1. FeCu<sub>3</sub>F<sub>7</sub> (Cmmm, no. 65): AM05 (remark: doubtful: the cells may be in different spin or electronic states, so their differences needn't come from the stated change) magnetic moment per atom 0.45 μB/atom